DFT results

Formula; Symmetry; System; Method; Hole conductivity effective mass (directional harmonic mean) [m_e]
Cd3SSe2; Cm, monoclinic; -1.5% strain applied along the [001] axis; vdW-DF-C09; 0.272